Simulation summary

crystal	symmetry	case	theory	remark	γ_surf [J/m2]
GaBAsSb	R3m	(11-20) surface, 7.6 Å film	PBE	doubtful: it includes the strain energy of another functional's geometry	0.64